DFT results

PBEsol gives orthorhombic Ca3LaTaAl3O12 (Amm2, #38) an atomic volume of 11.0 Å³/atom.
PBEsol predicts that monoclinic Hf2Zr5CN6 (Cm, #8) (ε_biax = -1.2% in the (001) plane) has an atomic volume of 11.6 Å³/atom.
LDA predicts that trigonal MgZn5O6 (P31m, #157) (ε_biax = -2.25% in the (0001) plane) has an average electron effective mass of 0.18 m0.
MACE-MPA-0+D3(BJ) (machine-learned potential) predicts that tetragonal BAlP2 (P-4m2, #115) has a second-order elastic constant C44 of 60.82 GPa.
SevenNet-l3i5 (machine-learned potential) predicts that monoclinic Ta3Nb4VN8 (Cm, #8) (ε_biax = -1.2% in the (001) plane) has an atomic volume of 10.6 Å³/atom.
PET-MAD-S 1.6+D3(BJ) (machine-learned potential) predicts that orthorhombic AuBiF4 (Cmmm, #65) has a formation energy from the elements of -1.67 eV atom⁻¹.
PBE+D3(BJ) predicts that Rb3Na2Br5 (I4/mmm) (at 2 GPa) (remark: doubtful: the cell isn't fully relaxed) has an average electron effective mass of 0.35 m0.
PBEsol predicts that orthorhombic Ta2TiC3 (Immm, #71) has a formation energy from the elements of -0.81 eV atom⁻¹.
PBEsol gives tetragonal Li3Ag (I4/mmm, #139) a DOS near E_F (about ±0.2 eV) of 0.379 states/eV per atom, a mean carrier speed at the Fermi energy of 7.732 10⁵ m/s, a VRH shear modulus G of 10.44 GPa, an aggregate Young's modulus Y (VRH) of 27.92 GPa, a total energy with respect to the P63/mmc structure of -5.85 meV/atom and a Poisson's ratio ν_H in the Hill approximation of 0.337.
SevenNet-0 (machine-learned potential) predicts that Ba2Ag2PBi (P-6m2) has an atomic volume of 30.7 Å³/atom.
PBEsol predicts that rhombohedral YSc3InN5 (R3m, #160) has an average electron effective mass of 0.34 m0.
MACE-MPA-0 (machine-learned potential) gives trigonal Zr2HfO6 (P-3m1, #164) (at a pressure of 2.5 GPa) (remark: without LO-TO splitting) a highest Γ-point phonon frequency of 637 cm-1.
r2SCAN+D3(BJ) gives a sheet of Al2TeSe an average electron effective mass of 0.44 m0.
PET-MAD-S 1.6 (machine-learned potential) gives orthorhombic LiAg3Pd2H4 (Amm2, #38) an atomic volume of 11.2 Å³/atom.
PET-OMat-S (machine-learned potential) predicts that Ni2In3Al (Cmmm) has a VRH shear modulus G of 32.85 GPa, an aggregate Young's modulus Y (VRH) of 86.77 GPa, a Poisson's ratio ν_H in the Hill approximation of 0.321, a longitudinal wave speed c_L in a polycrystal of 4.173 km/s, a transverse sound velocity v_t of the polycrystalline aggregate of 2.144 km/s and a Debye temperature derived from elastic moduli of 268.2 K.
RPBE gives B2NP (P3m1) an average electron effective mass of 0.42 m0.
LDA predicts that Ru2GeSi (Pmn21) (-0.5% biaxial strain in the (001) plane) has a DOS near E_F (about ±0.2 eV) of 0.707 states/eV per atom.
BLYP gives monoclinic Ga2Al3P2As3 (Cm, #8) an average electron effective mass of 0.09 m0.
PBE gives rhombohedral BaPbTeSe (R3m, #160) (uniaxial strain ε = -0.5% along [0001]) an a of 4.707 Å, a unit-cell parameter c of 22.84 Å, a density of 6.265 g/cm^3, a mean nearest-neighbor separation of 3.251 Å, a minimum first-shell coordination distance d_min of Pb of 3.238 Å and a distance from lead to the furthest atom in its first coordination sphere of 3.268 Å.
PBE gives La2LuAlO6 (Cm) a formation energy from the elements of -3.28 eV atom⁻¹.
PBEsol predicts that hexagonal MoAl5 (P6322, #182) has a formation energy from the elements of -0.24 eV atom⁻¹.
PBE gives FeNiSn2 (P6/mmm) a net spin moment of 0.44 μB/atom.
r2SCAN gives monoclinic WGeSi (Cm, #8) (uniaxial strain ε = -1.6% along [001]) a DOS near E_F (about ±0.4 eV) of 0.148 states/eV per atom.
SevenNet-0 (machine-learned potential) gives TiMo3CN3 (P3m1) (-2.25% biaxial strain in the (11-20) plane) an atomic volume of 10.1 Å³/atom.